Simulation summary

At the r2SCAN+rVV10 level, HF adsorbed on bare NiAl(110) (coverage 1.08 per nm², intact) shows a shortest F-Al bond length between adsorbate and surface of 2.24 Å and a largest-magnitude change in F-H bond length on adsorption (signed) of 0.032 Å.
At the rev-vdW-DF2 level, an atom of fluorine bound to the aluminum-terminated (100) face of RuAl already covered with 5.6 CH$_3$ units per square nanometer (periodic surface cell of 1.07 square nanometres) shows a minimum adsorbate–surface F–Al distance of 1.70 Å.
According to r2SCAN+rVV10, SiMe3F adsorbed on bare α-Al2O3(0001) (coverage 0.73 per nm², intact) (remark: at best metastable, as a reacted form is lower in r2SCAN+rVV10) has a shortest F-Al bond length between adsorbate and surface of 1.85 Å, a largest-magnitude change in Si-F bond length on adsorption (signed) of 0.093 Å and a largest-magnitude change in Si-C bond length on adsorption (signed) of -0.017 Å.
According to rev-vdW-DF2, atomic F adsorbed on Al-terminated Al3Ti(110) has a minimum adsorbate–surface F–Al distance of 1.90 Å.